Calculations on dissociative ionization of gas-phase HfCl(NH2)2 by electron impact to give Hf(NH2)2⁺ + Cl + 2e⁻ with B2GP-PLYP-D3(BJ)//ωB97X-D3(BJ) (remark: not checked against measurements) yield a thermodynamic energy threshold E_thr at 0 K of 11.47 eV. Calculations on Ru(Me-amd)2(CO) adsorbed on Ru(10-15) (Me-amd: N,N'-dimethylacetamidinate) with rev-vdW-DF2 (remark: this method missed its lab check; some starts fell apart, so it may be short-lived) yield a reaction energy of formation from solid ruthenium and the gases CH4, NH3, H2O and H2 of 5.83 eV. With r2SCAN + transition-state theory with r2SCAN vibrations, we obtain for Si(i) in IrSi (Pnma) (remark: this method missed its lab check on diffusion in compounds; the perfect crystal would probably distort at 0 K; the crystal distorts easily, so it may depend on the cell) a log10 of the defect diffusion coefficient along the c axis in cm²/s at 300 °C of -8.0. With ωB97M(2)//PBE0-D3(BJ), we obtain for the gas-phase reaction ZrCl3(OtBu) → ZrCl3(OH) + Me2C=CH2 (remark: not checked against measurements) a HTS − H_reactants at 298 K, single step of 192.8 kJ/mol. Calculations on an O atom (bonded to 1 In, 1 Ga and 1 Zn; 3.38 Å from the defect) at interstitial H (charge +1; as a hydroxyl; nearest metals Ga at 2.4 Å, In at 2.6 Å, Zn at 2.8 Å, Ga at 3.2 Å and Zn at 3.3 Å) in amorphous InGaZnO4 of low density (4.75 g/cm³) with LAK on r2SCAN geometries (remark: such values missed their lab check; a learned potential made the glass) yield a ¹⁷O QCC (C_Q) of 4.80 MHz. With transition-state theory on HSE06-D3(BJ)//r2SCAN+rVV10, we obtain for the reaction [C4H7O2]* + MoCl5 → Cl* + [C4H7O2]MoCl4* at a full inhibitor layer of butanoic acid (bound by nPrCOOH + OH* → C4H7O2* + H2O; 4.5 per nm²), less one molecule per cell, on OH-terminated amorphous Al2O3 (7.2 OH nm⁻²) (1.11 nm² cell, gas at 10 Pa) (remark: not checked against measurements; an unconfirmed saddle; its electronic state is in doubt; one patch of a glass that a learned potential made; the product can fall back, so it assumes a further step that takes 1 s; the reference layer relaxed to a lower form; the slab has a lower form; with estimated vibrations) a lg(r_net / s⁻¹) per site, competing pathways excluded, T = 250 °C of -16.7, a lg(r_net / s⁻¹) per site, competing pathways excluded, T = 400 °C of -15.1 and a lg(r_net / s⁻¹) per site, competing pathways excluded, T = 550 °C of -14.9. With transition-state theory with Eckart tunneling on ωB97M-V//ωB97X-D3(BJ) (ωB97X-V for some structures), we obtain for the gas-phase reaction MoOCl4 + Si(OH)(OSiH3)3 → Mo(OSi(OSiH3)3)(OH)Cl4 (second reactant: a molecular model of a lone silanol; surface modeled: silica) (remark: not checked against measurements) a log₁₀[k∞(100 °C)/(cm³ molec⁻¹ s⁻¹)] of -30.1, a log₁₀[k∞(200 °C)/(cm³ molec⁻¹ s⁻¹)] of -27.4, a log₁₀[k∞(300 °C)/(cm³ molec⁻¹ s⁻¹)] of -25.5 and a log₁₀[k∞(400 °C)/(cm³ molec⁻¹ s⁻¹)] of -24.2. With r2SCAN+rVV10, we obtain for H2S adsorbed on amorphous Si3N4 with 4.3 F and 4.3 NH per nm² (coverage 0.86 per nm², intact) (remark: one small patch, and a learned potential made the glass; the surface is metastable, as it has a lower form) a Bader charge on the adsorbate (net, positive for electron loss) of 0.02 e and a ΔE_vac on adsorption of 0.18 eV. With LAK on r2SCAN geometries, we obtain for a Zn atom (bonded to 4 O; 2.33 Å from the defect) at interstitial H (charge -1; as a hydroxyl; nearest metals Zn at 2.2 Å, Zn at 2.3 Å, In at 2.5 Å, Zn at 2.7 Å and Zn at 2.9 Å) in non-crystalline In–Ga–Zn oxide with [In]:[Ga]:[Zn] = 1:1:4 (remark: such values missed their lab check; a learned potential made the glass; metals trap two of the electrons, and in HSE06 such forms are almost never as stable as charge +1; includes a lasting rearrangement of the glass) a ⁶⁷Zn NMR quadrupolar coupling parameter C_Q of 25.7 MHz. Calculations on TaBr3* → TaBr2* + Br* on the Si-terminated TaSi2(10-12) surface with RPBE//rev-vdW-DF2 (remark: this method puts whole depositions too far uphill; the surface itself rearranges) yield a reaction energy E_rxn, non-interacting separate adsorbates of -0.17 eV. With PBEsol ΔSCF on r2SCAN+rVV10 geometries, we obtain for an O atom (bonded to Ta of the surface) of reacted O3 (split into 3 × O (on Ta)) on bare cubic TaN(100), distorted (coverage 0.65 per nm²) (remark: not checked against measurements; the thin slab distorts; the surface is metastable, as it has a lower form; the slab is probably too thin, so it may be 0.4 eV off; other products may be lower) an O 1s binding energy plus the adsorbate-free surface's work function, minus the same level's binding energy for O bonded to O in gas-phase O3 of -8.28 eV. With r2SCAN-D4//PBE0-D3(BJ), we obtain for the gas-phase reaction MoBr5 + NH3 → MoBr4(NH2) + HBr (remark: not checked against measurements; the barrier from the reactants' complex may be much higher) a one-step activation enthalpy at 298 K relative to the separated reactants of 19.2 kJ/mol. Calculations on *SiH2N(C(CH3)(NCH3))(CH3) → *Me-amd + *SiH2 over Ni(111) (Me-amd: N,N'-dimethylacetamidinate) with rev-vdW-DF2 yield a dTS(N-Si), breaking bond of 2.55 Å, an absolute value of the transition-state imaginary frequency, frozen slab of 145 cm⁻¹, a net charge on the adsorbate at the saddle point (Bader partitioning) of 0.02 e and a ZPE difference between transition state and initial state of -0.05 eV. With r2SCAN+rVV10, we obtain for polar orthorhombic (Pca21) ZrO2 with Gd on 3.12% of the cation sites, Ga on 3.12% of the cation sites and compensating vacancies on 1.56% of the O sites (stress-free, one quasi-random Zr30GdGaO63 cell) a mean net Bader charge of Gd of 2.21 e, a mean net Bader charge of Zr of 2.69 e, a mean net Bader charge of Ga of 1.99 e and a mean net Bader charge of O of -1.35 e. Calculations on an isolated pair of neutral Tc and Au atoms (lowest electronic state found, relative to the separate atoms) with scalar-relativistic LDA (remark: not checked against measurements) yield a potential energy of interaction with the atoms 0.4 Å apart of 7706.2 eV, a potential energy of interaction with the atoms 0.45 Å apart of 5359.4 eV, a potential energy of interaction with the atoms 0.5 Å apart of 3811.8 eV, a potential energy of interaction with the atoms 0.6 Å apart of 2079.9 eV, a potential energy of interaction with the atoms 0.7 Å apart of 1202.4 eV and a potential energy of interaction with the atoms 0.8 Å apart of 705.5 eV. Calculations on the etch step (*O)3SiCl + Cl2(g) → (*O)2SiCl2 + *OCl (Cl2 breaking the Si-O back bond) on amorphous SiO2 surface with a coverage of 4.1 OH/nm² (at the Si that starts bonded to O at 1.61, O at 1.63, O at 1.64 and Cl at 2.01 Å, whose 1.64 Å bond breaks, 1.45 nm² cell) with HSE06-D3(BJ)//r2SCAN+rVV10 with a CCSD(T) cluster correction (remark: r2SCAN+rVV10 missed its lab check on barriers; a lower path may exist; one patch of a glass that a learned potential made; one site of one small amorphous model; the surface is metastable, as it has a lower form) yield a ΔE‡ relative to the adsorbed reactants of 3.56 eV, an E(TS) − E(separated reactants) of 3.07 eV, an Ea (reverse) of 2.66 eV and an overall Ea (max. rise from any state to a later state) of 3.56 eV. Calculations on (Zn, Ti)-codoped w-Al0.67Sc0.33N with Zn on 8.33% and Ti on 8.33% of cation sites (stress-free, one quasi-random Al24Sc16Ti4Zn4N48 cell) with r2SCAN+rVV10 (remark: not checked against measurements) yield a lattice constant a of 3.304 Å and a lattice constant c of 4.968 Å. With scalar-relativistic Hartree-Fock, we obtain for a two-atom system of uncharged Li and Kr in free space (lowest electronic state found, relative to the separate atoms) (remark: not checked against measurements) a potential energy of interaction with the atoms 0.1 Å apart of 7569.6 eV, a potential energy of interaction with the atoms 0.125 Å apart of 5256.6 eV, a potential energy of interaction with the atoms 0.15 Å apart of 3808.4 eV, a potential energy of interaction with the atoms 0.2 Å apart of 2183.8 eV, a potential energy of interaction with the atoms 0.25 Å apart of 1379.5 eV and a potential energy of interaction with the atoms 0.3 Å apart of 942.6 eV. With ωB97X-D3(BJ), we obtain for the gas-phase ligand exchange MoH2Cp2 + Al(CH3)3 → MoH2(CH3)Cp + Al(CH3)2Cp an internuclear separation of the reacting Mo–C bond in the first reactant of 2.22 Å, a MBO of the reacting Mo–C bond in reactant 1 of 2.41, a Hirshfeld charge of Mo in the first reactant of 0.35 e, an Al–C interatomic distance for the bond undergoing reaction in the second reactant of 1.96 Å, a MBO(Al–C) for the reacting bond in the second reactant of 1.05 and a q_Hirshfeld(Al) in reactant 2 of 0.59 e. Calculations on N(i) in GaN (net spin 1 μB at charge +2 and 2 μB at charge +1) with DD-r2SCAN (remark: such barriers missed their lab check, and real ones can be far lower) yield a Marcus barrier for electron capture in charge state +2 of 1.29 eV, a classical thermal barrier for hole capture from the 1D configuration-coordinate model, starting charge state +1 of 0.07 eV and a non-radiative hole-capture barrier by Marcus theory, starting from charge state +1 of 0.08 eV. Calculations on the 180° DW on (100) in tetragonal Pb0.500Sr0.500TiO3 (one random arrangement of 180 sites) with r2SCAN+rVV10 (remark: not checked against measurements) yield a domain wall energy density of 43 mJ/m². Calculations on silicon on the gallium site with added hydrogen near the interface of a-Al2O3 on a-InGa3Zn2O8 (2.0 Å into the amorphous InGa3Zn2O8 from interface 1) with HSE06 (remark: one site in one model) yield a total spin magnetisation in charge state 0 of 0.00 μ_B. Calculations on Y,Mo-codoped polar orthorhombic ZrO2 (Pca2₁) with 12.5% Y and 6.25% Mo on the cation sites (stress-free, one quasi-random Zr26Y4Mo2O64 cell, single domain, axis 1 the long one and 3 along the polarization as counted from fluorite) with r2SCAN (remark: not checked against measurements) yield an elastic stiffness constant C11 of 267 GPa, an elastic stiffness constant C22 of 337 GPa, an elastic stiffness constant C33 of 342 GPa, an elastic stiffness constant C23 of 108 GPa, an elastic stiffness constant C13 of 75 GPa and an elastic stiffness constant C12 of 98 GPa. Calculations on MoO2Cl2* + Al* → MoO2Cl* + AlCl* on Mo(321) with rev-vdW-DF2 (remark: this method puts whole depositions too far uphill) yield a reaction energy E_rxn, non-interacting separate adsorbates of -0.20 eV.